MgCd3S4 (space group P-43m) by HSEsol => heat of formation -0.96 eV per atom
K₂MgGeTe₄ (space group #121) by r2SCAN+rVV10 => heat of formation -0.85 eV per atom
Nb₂Ru₃Zn (space group #164) by DFT-r2SCAN => heat of formation -0.41 eV per atom
DyZn5 (space group P6/mmm) by DFT-r2SCAN => heat of formation -0.35 eV per atom